Calculated properties

Q: What does PBEsol give for Ti₂SeS in P-6m2 (4:4 superlattice)?
A: The density of states within about 0.4 eV of the Fermi level is 0.347 states/eV per atom.

Q: What does r²SCAN+D3(BJ) give for Sn₄S₄Se₃Te in P3m1?
A: The density of states within about 0.4 eV of the Fermi level is 0.157 states/eV per atom.

Q: What does PBEsol give for MnPd₂Pt₂Ni₃ in P4/nmm (2:2 superlattice)?
A: The density of states within about 0.4 eV of the Fermi level is 1.323 states/eV per atom, the spin polarisation near the Fermi level is -17.31 % and the largest spin moment on one atom is 3.494 μB.

Q: What does WC give for Nb₅Cu in Cmmm?
A: The density of states within about 0.4 eV of the Fermi level is 1.036 states/eV per atom.

Q: What does PBEsol give for SrGeN in P4/nmm?
A: The density of states within about 0.4 eV of the Fermi level is 0.191 states/eV per atom, the shear modulus (Hill average) is 34.91 GPa, the Young's modulus (Hill average) is 90.21 GPa, the elastic constant C11 is 99.62 GPa, the elastic constant C12 is 59.07 GPa and the elastic constant C13 is 28.08 GPa.

Q: What does WC give for Mo₂RuPtSi₂ in Pmc2₁ (1:1 superlattice)?
A: The density of states within about 0.4 eV of the Fermi level is 0.742 states/eV per atom.

Q: What does SCAN give for V₄MnCrAl₂ in P-4m2 (1:1 superlattice)?
A: The density of states within about 0.4 eV of the Fermi level is 1.072 states/eV per atom.

Q: What does HSE06 give for CoAg2NiAl4 in Pmmm?
A: The density of states within about 0.4 eV of the Fermi level is 0.187 states/eV per atom, the spin polarisation near the Fermi level is -0.01 % and the largest spin moment on one atom is 1.145 μB.

Q: What does HISS give for Ca₂Pd₄SnGeSi₂ in P4mm (2:2 superlattice)?
A: The density of states within about 0.4 eV of the Fermi level is 0.369 states/eV per atom.

Task: estimate the LDA result for Ba₂Au₂GaSn in Pmc2₁ (1:1 superlattice).
Answer: density of states within about 0.4 eV of the Fermi level 0.614 states/eV per atom

Task: estimate the PBEsol result for Lu₂NiIrAl₄ in C2/m (2:2 superlattice).
Answer: density of states within about 0.4 eV of the Fermi level 0.493 states/eV per atom

Task: estimate the r²SCAN result for CaYSe2 in P4/mmm.
Answer: density of states within about 0.4 eV of the Fermi level 0.309 states/eV per atom

Q: What does HSE06 give for Nb₂Mo₅W₅ in P2/c (2:2 superlattice)?
A: The density of states within about 0.4 eV of the Fermi level is 0.369 states/eV per atom.

Q: What does r²SCAN give for Ti₂WAl₂Ga in C2/m?
A: The density of states within about 0.4 eV of the Fermi level is 0.623 states/eV per atom.

Q: What does PBEsol give for B2 NiGa?
A: The density of states within about 0.4 eV of the Fermi level is 0.465 states/eV per atom.

Task: estimate the rev-vdW-DF2 result for HfTiBr₃Cl₃ in P-31m (2:2 superlattice) (remark: doubtful: differences from other cells or methods may come from unequal k-meshes, smearings or other settings).
Answer: density of states within about 0.4 eV of the Fermi level 0.565 states/eV per atom, spin polarisation near the Fermi level 37.14 % and largest spin moment on one atom 0.339 μB

Task: estimate the LDA result for Zr4TeSe in C2/m.
Answer: density of states within about 0.4 eV of the Fermi level 0.610 states/eV per atom

Task: estimate the PBEsol result for Hf₄C in Pm-3m.
Answer: density of states within about 0.4 eV of the Fermi level 1.132 states/eV per atom

Q: What does PBEsol give for TaMoV₂C₂ in Pm?
A: The density of states within about 0.4 eV of the Fermi level is 0.547 states/eV per atom.

Q: What does MVS give for L12 FePt₃ in Pm-3m (remark: not the ground state)?
A: The density of states within about 0.4 eV of the Fermi level is 0.712 states/eV per atom, the spin polarisation near the Fermi level is -56.34 % and the largest spin moment on one atom is 3.486 μB.
In experiments on FePt3 (Pm-3m), the ordered moment is 3.3 μB (Cu3Au type, for Fe, 0 K, saturation moment).

Task: estimate the r²SCAN result for PtPdCo₃ in Imm2.
Answer: density of states within about 0.4 eV of the Fermi level 0.826 states/eV per atom, spin polarisation near the Fermi level -66.11 % and largest spin moment on one atom 2.042 μB

Q: What does r²SCAN give for CaCoAuSiGe in P-4m2 (4:4 superlattice)?
A: The density of states within about 0.4 eV of the Fermi level is 0.414 states/eV per atom, the spin polarisation near the Fermi level is -10.77 % and the largest spin moment on one atom is 1.598 μB.

Task: estimate the r²SCAN+D3(BJ) result for TaSeS in P3m1 (3 + 3 superlattice).
Answer: density of states within about 0.4 eV of the Fermi level 0.621 states/eV per atom

Q: What does r²SCAN give for Fe₆Al₂N in P4/mmm?
A: The density of states within about 0.4 eV of the Fermi level is 0.608 states/eV per atom, the spin polarisation near the Fermi level is -35.45 % and the largest spin moment on one atom is 2.612 μB.